Simulation summary

Formula  Space group  Theory  Remark  Formation energy referenced to the Fm-3m phases of AlN and AlAs [meV per atom]
Al4AsN3  Pm-3m  PET-OMAD-S (machine-learned potential)  doubtful: the cell and its end members may not have kept one structure  764.5